DFT results

amorphous indium gallium zinc oxide with an atomic ratio of In:Ga:Zn = 4:1:1, In atom (with a share of the trapped electrons; neighbours O at 2.09, 2.10, 2.21 and 2.29 Å; nearest metal In at 2.97 Å; 1.62 Å from the defect) at an O vacancy (charge 0; the missing O was bonded to 4 In; nearest metals In at 1.6 Å, In at 1.9 Å, In at 2.0 Å, In at 2.7 Å and In at 3.6 Å) by r2SCAN ΔSCF (remark: not checked against measurements; a learned potential made the glass) → In 3d chemical shift in binding energy, referenced to the average of all In sites in the defect-free film -0.18 eV
amorphous In-Ga-Zn oxide (In:Ga:Zn = 5:1:6), In atom (with a share of the trapped electrons; neighbours O at 2.15, 2.17, 2.18, 2.22 and 2.29 Å; nearest metal In at 2.94 Å; 1.89 Å from the defect) at an O vacancy with one H 2.5 Å away (charge -1; as H on metal; the missing O was bonded to 2 In and 2 Zn; the metals nearest to the vacant site are In at 1.6 Å, In at 1.9 Å, In at 2.5 Å, Zn at 2.5 Å and Zn at 2.8 Å) by r2SCAN ΔSCF (remark: not checked against measurements; a learned potential made the glass; it may ionize in a larger cell; metals trap two of the electrons, and in HSE06 such forms are almost never as stable as charge +1; includes a lasting rearrangement of the glass; without the cell's charged background, about 0.2 eV higher per unit of positive charge) → In 3d chemical shift in binding energy, referenced to the average of all In sites in the defect-free film -0.52 eV
amorphous indium gallium zinc oxide with an atomic ratio of In:Ga:Zn = 3:1:2, In atom (with a share of the trapped electrons; neighbours O at 2.12, 2.22 and 2.26 Å; nearest metal Zn at 3.05 Å; 1.47 Å from the defect) at an O vacancy with one H 2.8 Å away (charge -1; as H on metal; the missing O was bonded to 2 In, 1 Ga and 1 Zn; the metals nearest to the vacant site are In at 1.5 Å, In at 2.1 Å, Zn at 2.2 Å, Ga at 2.2 Å and Ga at 3.4 Å) by LAK ΔSCF on r2SCAN geometries (remark: not checked against measurements; a learned potential made the glass; metals trap two of the electrons, and in HSE06 such forms are almost never as stable as charge +1; without the cell's charged background, about 0.2 eV higher per unit of positive charge) → In 3d chemical shift in binding energy, referenced to the average of all In sites in the defect-free film -0.12 eV
In-Zn-O in the amorphous phase (In:Zn at. ratio 2:1), In atom (with a share of the trapped electrons; neighbours O at 2.14, 2.15 and 2.22 Å; nearest metal Zn at 2.69 Å; 3.23 Å from the defect) at an O vacancy holding one H (charge -1; as H on metal; the missing O was bonded to 2 In and 2 Zn; nearest metals Zn at 2.1 Å, Zn at 2.2 Å, In at 2.5 Å, In at 2.5 Å and In at 3.2 Å) by HSE06 ΔSCF on r2SCAN geometries (remark: not checked against measurements; a learned potential made the glass; the structure isn't a minimum in HSE06; it may ionize in a larger cell; metals trap two of the electrons, and in HSE06 such forms are almost never as stable as charge +1; includes a lasting rearrangement of the glass; without the cell's charged background, about 0.2 eV higher per unit of positive charge) → In 3d chemical shift in binding energy, referenced to the average of all In sites in the defect-free film -0.25 eV
amorphous indium gallium zinc oxide with an atomic ratio of In:Ga:Zn = 3:2:1, In atom (neighbours O at 2.10, 2.10, 2.15, 2.17 and 2.43 Å; H at 1.87 Å; nearest metal In at 3.12 Å; 1.87 Å from the defect) at an O vacancy holding one H (charge -1; as H on metal; the missing O was bonded to 3 In; nearest metals In at 1.9 Å, In at 2.0 Å, In at 2.4 Å, In at 3.0 Å and Ga at 3.5 Å) by r2SCAN ΔSCF (remark: not checked against measurements; a learned potential made the glass; metals trap two of the electrons, and in HSE06 such forms are almost never as stable as charge +1; without the cell's charged background, about 0.2 eV higher per unit of positive charge) → In 3d chemical shift in binding energy, referenced to the average of all In sites in the defect-free film -0.37 eV
amorphous In-Ga-Zn oxide (In:Ga:Zn = 2:1:3), In atom (neighbours O at 2.03, 2.05, 2.11 and 2.12 Å; nearest metal Zn at 3.15 Å; 2.53 Å from the defect) at interstitial H (charge +1; as a hydroxyl; nearest metals In at 2.5 Å, In at 2.7 Å, In at 2.8 Å, Zn at 2.9 Å and Zn at 3.1 Å) by LAK ΔSCF on r2SCAN geometries (remark: not checked against measurements; a learned potential made the glass; without the cell's charged background, about 0.2 eV higher per unit of positive charge) → In 3d chemical shift in binding energy, referenced to the average of all In sites in the defect-free film 0.58 eV
In-Ga-O in the amorphous phase (In:Ga at. ratio 1:1), In atom (with a share of the trapped electrons; neighbours O at 2.07, 2.17, 2.32 and 2.45 Å; nearest metal Ga at 2.96 Å; 1.64 Å from the defect) at an O vacancy (charge 0; the missing O was bonded to 3 In and 1 Ga; nearest metals In at 1.6 Å, In at 2.0 Å, Ga at 2.4 Å, In at 2.4 Å and In at 3.7 Å) by HSE06 ΔSCF on r2SCAN geometries (remark: not checked against measurements; a learned potential made the glass) → In 3d chemical shift in binding energy, referenced to the average of all In sites in the defect-free film -0.30 eV
a-Al2O3/a-InGa3Zn2O8 stack, In atom (bonded to 6 O at 2.06 to 2.41 Å; 2.3 Å from the defect's centre; 5.4 Å into the amorphous InGa3Zn2O8 from the other interface) at an O vacancy (charge 0; 6.5 Å into the amorphous InGa3Zn2O8 from the interface) in a stack by r2SCAN ΔSCF on HSE06 geometries (remark: atoms' shifts narrowly missed their lab check; one small model of the interface) → In 3d chemical shift relative to the same atom in the absence of the defect 0.08 eV
amorphous In-Zn oxide (In:Zn = 1:3), In atom (with a share of the trapped electrons; neighbours O at 2.09, 2.14, 2.15 and 2.23 Å; nearest metal Zn at 2.81 Å; 1.99 Å from the defect) at an O vacancy with one H 2.1 Å away (charge -1; as H on metal; the missing O was bonded to 2 In and 2 Zn; the metals nearest to the vacant site are Zn at 1.7 Å, In at 2.0 Å, Zn at 2.3 Å, In at 2.6 Å and Zn at 2.6 Å) by LAK ΔSCF on r2SCAN geometries (remark: not checked against measurements; a learned potential made the glass; it may ionize in a larger cell; metals trap two of the electrons, and in HSE06 such forms are almost never as stable as charge +1; without the cell's charged background, about 0.2 eV higher per unit of positive charge) → In 3d chemical shift in binding energy, referenced to the average of all In sites in the defect-free film -0.49 eV
In-Ga-O in the amorphous phase (In:Ga at. ratio 1:2), In atom (neighbours O at 2.02, 2.07, 2.28, 2.28, 2.32 and 2.56 Å; nearest metal In at 3.07 Å; 3.96 Å from the defect) at an O vacancy (charge +2; the missing O was bonded to 1 In and 3 Ga; nearest metals Ga at 1.8 Å, Ga at 2.3 Å, In at 2.8 Å, Ga at 3.2 Å and Ga at 3.5 Å) by HSE06 ΔSCF on r2SCAN geometries (remark: not checked against measurements; a learned potential made the glass; without the cell's charged background, about 0.2 eV higher per unit of positive charge) → In 3d chemical shift in binding energy, referenced to the average of all In sites in the defect-free film 0.28 eV
amorphous indium gallium zinc oxide with an atomic ratio of In:Ga:Zn = 3:1:1, In atom (neighbours O at 2.09, 2.11, 2.12, 2.16, 2.19 and 2.29 Å; nearest metal Zn at 3.25 Å; 2.58 Å from the defect) at interstitial H (charge +1; as a hydroxyl; nearest metals In at 2.6 Å, In at 2.6 Å, In at 2.6 Å, Ga at 2.7 Å and In at 2.8 Å) by HSE06 ΔSCF on r2SCAN geometries (remark: not checked against measurements; a learned potential made the glass; includes a lasting rearrangement of the glass; without the cell's charged background, about 0.2 eV higher per unit of positive charge) → In 3d chemical shift in binding energy, referenced to the average of all In sites in the defect-free film 0.05 eV
amorphous Al2O3 on amorphous InGaZnO4, In atom (bonded to 4 O at 2.03 to 2.17 Å; 3.7 Å from the defect's centre; 0.5 Å into the amorphous InGaZnO4 from the interface) at an O vacancy with added N (charge +5; 3.5 Å into the amorphous InGaZnO4 from the interface) in a stack by PBEsol ΔSCF on HSE06 geometries (remark: atoms' shifts narrowly missed their lab check; one small model of the interface; includes a wider rearrangement of the stack; an unsure alignment; atoms move off their sites; the defect has rebonded away from its first site; a final state kept from drawing electrons into an empty level) → In 3d chemical shift relative to the same atom in the absence of the defect 0.88 eV, In 3d core-level shift in the initial-state approximation, with respect to the same atom in the absence of the defect 1.02 eV, contribution of final-state screening to the indium 3d XPS shift compared with the same atom without the defect -0.14 eV
a-HfO2/a-InGaZn4O7 stack, In atom (bonded to 5 O at 2.04 to 2.32 Å; 3.1 Å from the defect's centre; 0.5 Å into the amorphous InGaZn4O7 from the interface) at an O vacancy (charge +2; 2.0 Å into the amorphous InGaZn4O7 from the interface) in a stack by r2SCAN ΔSCF on HSE06 geometries (remark: atoms' shifts narrowly missed their lab check; one small model of the interface; includes a wider rearrangement of the stack; atoms move off their sites) → In 3d chemical shift relative to the same atom in the absence of the defect 0.57 eV
In-Zn-O in the amorphous phase (In:Zn at. ratio 5:1), metal atom (of those within 4 Å) whose 1s level changes most at interstitial H (charge +1) by HSE06 ΔSCF on r2SCAN geometries (remark: not checked against measurements; a learned potential made the glass; without the cell's charged background, about 0.2 eV higher per unit of positive charge; some sites include a lasting rearrangement of the glass) → In 3d BE shift vs. the defect-free film's In mean (average of 21 In sites) 0.14 eV, lowest shift in In 3d core-electron binding energy (ΔCEBE) among 21 indium sites, measured from the indium mean in the defect-free film -0.37 eV, maximum ΔE_B(In 3d) over 21 In-occupied sites, referenced to the mean for In in the defect-free film 0.45 eV, average In 3d binding energy shift of the 3 In atoms coordinated by 4 O, with respect to the In average in the defect-free film 0.28 eV, average In 3d binding energy shift of the 11 In atoms coordinated by 5 O, with respect to the In average in the defect-free film 0.25 eV, average In 3d binding energy shift of the 7 In atoms coordinated by 6 O, with respect to the In average in the defect-free film -0.09 eV
amorphous In-Ga-Zn oxide (In:Ga:Zn = 10:1:1), In atom (with a share of the trapped electrons; neighbours O at 2.16, 2.18 and 2.19 Å; nearest metal In at 3.20 Å; 1.82 Å from the defect) at an O vacancy (charge 0; the missing O was bonded to 4 In; nearest metals In at 1.8 Å, In at 2.0 Å, In at 2.4 Å, In at 2.7 Å and In at 3.9 Å) by HSE06 ΔSCF on r2SCAN geometries (remark: not checked against measurements; a learned potential made the glass) → In 3d chemical shift in binding energy, referenced to the average of all In sites in the defect-free film -0.31 eV
In-Ga-O in the amorphous phase (In:Ga at. ratio 2:1), In atom (with a share of the trapped electrons; neighbours O at 2.13, 2.17, 2.24 and 2.40 Å; nearest metal Ga at 2.99 Å; 4.08 Å from the defect) at interstitial H (charge -1; as a hydroxyl; nearest metals In at 2.4 Å, In at 2.5 Å, In at 2.5 Å, In at 2.9 Å and Ga at 3.2 Å) by HSE06 ΔSCF on r2SCAN geometries (remark: not checked against measurements; a learned potential made the glass; it may ionize in a larger cell; metals trap two of the electrons, and in HSE06 such forms are almost never as stable as charge +1; includes a lasting rearrangement of the glass; without the cell's charged background, about 0.2 eV higher per unit of positive charge) → In 3d chemical shift in binding energy, referenced to the average of all In sites in the defect-free film -0.99 eV
amorphous indium gallium zinc oxide with an atomic ratio of In:Ga:Zn = 4:2:3, metal atom (of those within 4 Å) whose 1s level changes most at interstitial H (charge +1) by HSE06 ΔSCF on r2SCAN geometries (remark: not checked against measurements; a learned potential made the glass; without the cell's charged background, about 0.2 eV higher per unit of positive charge; some sites aren't minima in HSE06; some sites include a lasting rearrangement of the glass) → In 3d BE shift vs. the defect-free film's In mean (average of 10 In sites) 0.17 eV, lowest shift in In 3d core-electron binding energy (ΔCEBE) among 10 indium sites, measured from the indium mean in the defect-free film -0.43 eV, maximum ΔE_B(In 3d) over 10 In-occupied sites, referenced to the mean for In in the defect-free film 0.42 eV, average In 3d binding energy shift of the 6 In atoms coordinated by 5 O, with respect to the In average in the defect-free film 0.19 eV
amorphous In-Ga-Zn oxide (In:Ga:Zn = 2:1:1), In atom (neighbours O at 2.06, 2.08, 2.12, 2.12 and 2.39 Å; nearest metal In at 3.10 Å; 2.15 Å from the defect) at an O vacancy (charge +2; the missing O was bonded to 3 In and 1 Ga; nearest metals In at 2.2 Å, In at 2.3 Å, Ga at 2.4 Å, In at 2.5 Å and In at 3.3 Å) by HSE06 ΔSCF on r2SCAN geometries (remark: not checked against measurements; a learned potential made the glass; without the cell's charged background, about 0.2 eV higher per unit of positive charge) → In 3d chemical shift in binding energy, referenced to the average of all In sites in the defect-free film 0.64 eV
amorphous In-Ga-Zn oxide (In:Ga:Zn = 2:1:2), nearest metal to an H on metal at interstitial H (charge -1) by LAK ΔSCF on r2SCAN geometries (remark: not checked against measurements; a learned potential made the glass; without the cell's charged background, about 0.2 eV higher per unit of positive charge; some sites aren't minima in HSE06; some sites include a lasting rearrangement of the glass; most sites probably have a lower form) → In 3d BE shift vs. the defect-free film's In mean (average of 7 In sites) -0.07 eV, lowest shift in In 3d core-electron binding energy (ΔCEBE) among 7 indium sites, measured from the indium mean in the defect-free film -0.47 eV, maximum ΔE_B(In 3d) over 7 In-occupied sites, referenced to the mean for In in the defect-free film 0.19 eV, ΔBE(In 3d) vs. the defect-free film's In mean, avg. of the 3 sites bonded to 4 O + 1 H -0.14 eV, ΔBE(In 3d) vs. the defect-free film's In mean, avg. of the 3 sites bonded to 5 O + 1 H -0.10 eV
InGaZnO4 in a low-density amorphous state at 5.53 g/cm³, metal with a share of the trapped electrons at an O vacancy holding one H (charge -1; with two electrons trapped on metals) by LAK ΔSCF on r2SCAN geometries (remark: not checked against measurements; a learned potential made the glass; without the cell's charged background, about 0.2 eV higher per unit of positive charge; some sites may ionize in a larger cell; some sites aren't minima in HSE06; some sites include a lasting rearrangement of the glass; most sites are probably less stable than at charge +1) → In 3d BE shift vs. the defect-free film's In mean (average of 32 In sites) -0.39 eV, lowest shift in In 3d core-electron binding energy (ΔCEBE) among 32 indium sites, measured from the indium mean in the defect-free film -1.24 eV, maximum ΔE_B(In 3d) over 32 In-occupied sites, referenced to the mean for In in the defect-free film 0.07 eV, average In 3d binding energy shift of the 12 In atoms coordinated by 3 O, with respect to the In average in the defect-free film -0.36 eV, average In 3d binding energy shift of the 13 In atoms coordinated by 4 O, with respect to the In average in the defect-free film -0.45 eV, ΔBE(In 3d) vs. the defect-free film's In mean, avg. of the 3 sites bonded to 4 O + 1 H -0.51 eV
amorphous indium gallium zinc oxide with an atomic ratio of In:Ga:Zn = 1:3:2, In atom (neighbours O at 2.03, 2.15, 2.24, 2.35 and 2.53 Å; H at 1.88 Å; nearest metal Zn at 3.10 Å; 1.86 Å from the defect) at an O vacancy holding one H (charge +1; as H on metal; the missing O was bonded to 2 In and 1 Ga; nearest metals In at 1.9 Å, In at 2.1 Å, Ga at 2.8 Å, Zn at 3.3 Å and Ga at 3.4 Å) by HSE06 ΔSCF on r2SCAN geometries (remark: not checked against measurements; a learned potential made the glass; without the cell's charged background, about 0.2 eV higher per unit of positive charge) → In 3d chemical shift in binding energy, referenced to the average of all In sites in the defect-free film 0.30 eV